Simulation summary

amorphous multicomponent oxide with In, Ga and Zn cations in a mole ratio of 3:1:1, O atom (bonded to 2 In and 1 Ga; 3.48 Å from the defect) at interstitial H (charge -1; as a hydroxyl; nearest metals Ga at 2.4 Å, Ga at 2.4 Å, In at 3.0 Å, In at 3.0 Å and Zn at 3.3 Å); HSE06 on r2SCAN geometries (remark: such values missed their lab check; a learned potential made the glass; metals trap two of the electrons, and in HSE06 such forms are almost never as stable as charge +1; includes a lasting rearrangement of the glass); ¹⁷O QCC (C_Q) 5.49 MHz
amorphous In-Ga-Zn oxide (In:Ga:Zn = 1:4:1), O atom (bonded to 1 In and 2 Ga; 3.37 Å from the defect) at interstitial H (charge -1; as a hydroxyl; nearest metals Zn at 2.4 Å, Ga at 2.5 Å, Zn at 2.6 Å, Ga at 2.6 Å and In at 3.1 Å); DFT (r2SCAN) (remark: such values missed their lab check; a learned potential made the glass; metals trap two of the electrons, and in HSE06 such forms are almost never as stable as charge +1; includes a lasting rearrangement of the glass); ¹⁷O QCC (C_Q) 5.30 MHz; EFG asymmetry parameter η 0.69
amorphous In-Ga mixed oxide with a molar In-to-Ga ratio of 1:2, O atom (bonded to 3 Ga; 3.88 Å from the defect) at an O vacancy holding one H (charge -1; as H on metal; the missing O was bonded to 1 In and 3 Ga; nearest metals Ga at 1.4 Å, Ga at 2.0 Å, Ga at 2.3 Å, In at 3.1 Å and Ga at 3.3 Å); LAK on r2SCAN geometries (remark: such values missed their lab check; a learned potential made the glass; metals trap two of the electrons, and in HSE06 such forms are almost never as stable as charge +1); ¹⁷O QCC (C_Q) -3.10 MHz
amorphous In-Zn mixed oxide with a molar In-to-Zn ratio of 1:2, O atom (bonded to 1 In and 3 Zn; 2.64 Å from the defect) at an O vacancy with two H 4.1 and 4.2 Å away (charge 0; as two H on metals; the missing O was bonded to 4 In; the metals nearest to the vacant site are In at 2.3 Å, In at 2.6 Å, In at 2.6 Å, In at 2.8 Å and Zn at 3.0 Å); LAK on r2SCAN geometries (remark: such values missed their lab check; a learned potential made the glass; the sign means little, as η is near 1); ¹⁷O QCC (C_Q) -1.97 MHz